Simulation summary

the gas-phase insertion pathway from RuOF4 + SiCl2 to RuO(SiCl2F)F3 was studied in ωB97X-D3(BJ) (remark: a species has a lower, rearranged form), where its Ru···F distance for the cleaved bond in the product equals 3.26 Å, its Mayer bond index for the cleaved Ru-F bond in the product equals 0.00, its Ru–Si internuclear separation for the product's new bond equals 2.40 Å, its Mayer bond order (MBO) of the newly formed Ru–Si bond in the product equals 0.81, its Si–F internuclear separation for the product's new bond equals 1.57 Å and its Mayer bond order (MBO) of the newly formed Si–F bond in the product equals 1.22.